{"compound": "MgZn4Te2Se3", "space_group": "P1", "method": "HSE06", "remark": "doubtful: it includes the strain energy of another functional's geometry", "enthalpy of mixing ΔH_mix from the I-4 end members MgZn4Se5 and MgZn4Te5 [meV/atom]": 18.68}
{"compound": "MgZn4Te4Se", "space_group": "I-4", "method": "LDA", "remark": "doubtful: it includes the strain energy of another functional's geometry", "enthalpy of mixing ΔH_mix from the I-4 end members MgZn4Se5 and MgZn4Te5 [meV/atom]": 17.35}